{"compound": "bixbyite Y₂O₃", "system": "oxygen-silicon pair (Oᵢ–Si_Y), charge -1, C1 symmetry, local vibrational mode: the 3rd highest of 5 found about its light atoms, mainly a stretch of O-Si", "method": "RPBE at r2SCAN's lattice", "remark": "its lab check passed, but had no case like this", "ω_harm [1/cm]": 854}
{"compound": "β-Si₃N₄(0001) functionalized with NH₂ at 6.0/nm² and NH at 6.0/nm²", "system": "band of the Si-N stretch of NH2 bonded to Si (2 modes per cell) at the reacting site before the step N-H* + SiMe2(NMe2)2 → N-SiMe(NMe2)2* + CH4, 1.5 nm² cell", "method": "rev-vdW-DF2", "remark": "such values missed their lab check in r2SCAN+rVV10", "intensity-weighted mean harmonic frequency [1/cm]": 811}
{"compound": "α-cristobalite SiO₂(101) with a single-silanol density of 4.9 nm⁻²", "system": "band of the bend of OH bonded to Hf (the lower in wavenumber of 2 such; one mode per cell) at the reacting site after the step O-Hf(C5H5)(OH)2* + H2O → O-Hf(OH)3* + CpH (earlier: HfCp(NMe2)3 binds at O-H and loses NMe2 as HNMe2, then H2O replaces the grafted group's NMe2 with OH, releasing HNMe2 (twice)), 1.6 nm² cell", "method": "PBEsol", "remark": "such values missed their lab check in r2SCAN+rVV10; the product may have lower forms", "harmonic vibrational wavenumber ν̃ [1/cm]": 538}
{"compound": "H/Ge(100)-(2×1) at 1 ML coverage (one H on each dimerized Ge)", "system": "band of the N-C stretch of CH2 bonded to C and N (mixed with the N-C stretch of CH3 bonded to N; the higher in wavenumber of 2 such; one mode per cell) at the reacting site after the step Ge-H* + Hf(NEtMe)4 → Ge-NEtMe* + HfH(NEtMe)3, 1.3 nm² cell", "method": "r2SCAN+rVV10", "remark": "the product may have lower forms", "harmonic vibrational wavenumber ν̃ [1/cm]": 1178}
{"compound": "theta-Al₂O₃", "system": "hydrogen-vacancy pair (Hᵢ–V_O), charge +1, at a 3-fold site of O, Cs symmetry, local vibrational mode: the only one, mainly a stretch of Al-H", "method": "PBEsol at r2SCAN's lattice", "remark": "the H fills the vacancy", "ω_harm [1/cm]": 1492}
{"compound": "Mo(110) with no preadsorbed species", "system": "band of the symmetric Ru-C stretch of CH2 bonded to C and Ru (one mode per cell) at the reacting site after the step Ru(dmbd)(CO)3 → Ru(dmbd)(CO)2* + CO* (dmbd = 2,3-dimethylbutadiene), 1.1 nm² cell", "method": "PBEsol", "remark": "such values missed their lab check in r2SCAN+rVV10; the product may have lower forms", "harmonic vibrational wavenumber ν̃ [1/cm]": 385}
{"compound": "bare Al(111)", "system": "band of the symmetric Si-C stretch of CH3 bonded to Si (one mode per cell) at the reacting site before the step SiMe3* → SiMe2* + Me* (earlier: SiMe3(NMe2) dissociates at its bond to NMe2), 1.1 nm² cell", "method": "rev-vdW-DF2", "remark": "such values missed their lab check in r2SCAN+rVV10", "harmonic vibrational wavenumber ν̃ [1/cm]": 596}
{"compound": "clean Si₀.₇₅Ge₀.₂₅(001)-(2×1) surface", "system": "band of the antisymmetric As-H stretch of AsH2 bonded to Si (one mode per cell) at the reacting site after the step AsH3(g) → AsH2* + H* (at the two atoms of one dimer (bare Si and bare Si)), 2.4 nm² cell", "method": "rev-vdW-DF2", "remark": "the product may have lower forms", "harmonic vibrational wavenumber ν̃ [1/cm]": 2055}